DFT results

With PBEsol+SOC, we obtain for Zr₂CoRh [No. 123] a DOS near EF (about ±0.2 eV) of 1.062 states/eV per atom, a largest local spin magnetic moment μ_spin of 1.001 μB and a largest absolute orbital contribution to an atom's magnetic moment of 0.064 μB.
Calculations on ordered In₀.₅Ga₀.₅S₀.₇₅Se₀.₂₅ [No. 156] (under 3 GPa pressure) with HSE06+D3 yield a relative change in volume ΔV/V0 of -8.470 %.
With GGA-PBEsol, we obtain for ZrAl₂Si [No. 139] a cell parameter a of 3.825 Å, a lattice constant c of 8.990 Å, a theoretical density of 4.375 g/cm³ and a mean nearest-neighbour (NN) spacing of 2.705 Å.
Calculations on ordered CdS₀.₂₅Se₀.₅Te₀.₂₅ [No. 65] with r²SCAN yield a B0 of 67 GPa.
With GGA-PBEsol, we obtain for Ta₂VCo₂Ru [No. 12] a ΘD (elastic) of 424.3 K.
With MGGAC, we obtain for CsCa₄P₂As [No. 123] a hole effective mass (harmonic mean over directions) of 0.668 m0.
Calculations on Pb₃S₂Se [No. 139] (under 2 GPa pressure) with HSE yield a relative change in volume ΔV/V0 of -3.352 %.
Calculations on Ti₆InBi [No. 187] with HISS yield a lowest zone-center optical phonon frequency (negative if imaginary) of 80.36 cm-1.
With rSCAN, we obtain for LaPdSn [P-62m] (+3% uniaxial strain along [11-20]) a DOS near EF (about ±0.2 eV) of 0.271 states/eV per atom.
Calculations on BaCuAs [No. 187] with r²SCAN (remark: doubtful: the gap is so narrow that the bands may be inverted) yield an average electron effective mass of 2.39 m0.
With BEEF-vdW, we obtain for Ca₂Li₃Ga [No. 8] (in the Ca₂Au₃Ga lattice) a DOS near EF (about ±0.2 eV) of 0.702 states/eV per atom.
Calculations on Ba2AgO2F [R-3m] with optB86b-vdW yield an average volume per atom of 22 Å³ per atom.
With HISS, we obtain for VPt₂S₃Se₃ [No. 156] a net magnetization of 0.1 μ_B/atom.
Calculations on Mg₆NPSb₂ [No. 225] with GGA-PBEsol (remark: doubtful) yield a mean high-frequency relative permittivity of 15.68 and a directionally averaged long-wavelength refractive index of 3.960.
With PET-OMat-S (machine-learned potential), we obtain for LiNbRhTl [No. 216] (remark: without LO-TO splitting) a highest phonon wavenumber at q = 0 (without LO–TO splitting) of 374 cm-1.
Calculations on Mn₂CoAl [No. 216] (sheared by +1.5% between the [110] and [001] axes) with r²SCAN (remark: doubtful: the run may have ended in a false, metastable or unconverged electronic or spin state) yield a largest local spin magnetic moment μ_spin of 3.660 μB.
With r²SCAN, we obtain for ordered Mg₀.₅Cd₀.₅O [No. 59] a formation energy from the elements of -2.1 eV atom⁻¹.
With rSCAN, we obtain for ordered Rb₀.₅Cs₀.₅ScSe₂ [No. 187] (remark: doubtful: it includes the strain energy of another functional's geometry) a formation energy from the elements of -1.8 eV atom⁻¹.
With DD-RSH-CAM, we obtain for Mg3CdO4 [Pmmm] a calculated energy gap of 5.1 eV.
With r²SCAN, we obtain for V₆CoSe₂ [No. 189] (in the Ti₆CoSe₂ lattice) (remark: doubtful) a mean nearest-neighbour (NN) spacing of 2.554 Å and an average distance from the V site to its first coordination shell of 2.820 Å.
With LDA, we obtain for Zr2S [P63/mmc] a DOS near EF (about ±0.2 eV) of 0.433 states/eV per atom.
Calculations on CsSnCl3 [I4/mcm] with GGA-PBEsol yield an average electron effective mass of 0.17 m0.
Calculations on Ca3Mg [Pm-3m] with PBEsol+D3(BJ) yield a formation energy from the elements of 0.0 eV atom⁻¹.
With HSE, we obtain for Cu₃Zn₅ [No. 65] (in the Pt₃Zn₅ lattice) a DOS near EF (about ±0.2 eV) of 0.181 states/eV per atom.